Simulation summary

The reaction O-H* + MoO2Br2 → O-MoO2Br* + HBr at a full inhibitor layer of bis(dimethylamino)dimethylsilane (bound by SiMe2(NMe2)2 + H* → SiC4H12N* + C2H7N; 2.1 per nm²), less one molecule per cell, on amorphous SiO2 with 4.1 OH per nm² (1.45 nm² cell, gas at 10 Pa) was studied in transition-state theory on r²SCAN+rVV10 (remark: not checked against measurements; a higher saddle may lie on the way; an unconfirmed saddle; one patch of a glass that a learned potential made; the reference layer relaxed to a lower form; the slab has a lower form; with estimated vibrations), where its Arrhenius activation energy of the reaction from the adsorbed state (400 °C) equals 0.71 eV, its log10 of the prefactor of the reaction from the adsorbed state in s⁻¹ (400 °C) equals 12.9, its log10 of the rate constant of the reaction from the adsorbed state in s⁻¹ (400 °C) equals 7.6, its log10 of the reverse rate constant in s⁻¹ (400 °C) equals 10.4 and its log10 of the reaction probability per collision (400 °C) equals -4.5.
Within transition-state theory on HSE06-D3(BJ)//r²SCAN+rVV10, the reaction N-H* + Ru(EtCp)2 → N-Ru(EtCp)* + EtCpH (Ru(EtCp)2 = bis(ethylcyclopentadienyl)ruthenium) at a full inhibitor layer of butanoic acid (bound by nPrCOOH + NH2* → C4H7O2* + NH3; 4.3 per nm²), less one molecule per cell, on a-Si3N4 with 4.3 NH2/nm² and 4.3 NH/nm² (1.16 nm² supercell, gas pressure 10 Pa) (remark: not checked against measurements; an unconfirmed saddle; its edge-sharing tetrahedra may be unusually reactive; one patch of a glass that a learned potential made; the slab has a lower form; with estimated vibrations) is found to have a Arrhenius activation energy of the reaction from the adsorbed state (250 °C) of 4.16 eV, a log10 of the rate constant of the reaction from the adsorbed state in s⁻¹ (250 °C) of -27.1, a log10 of the reverse rate constant in s⁻¹ (250 °C) of 1.3 and a log10 of the reaction probability per collision (250 °C) of -39.0.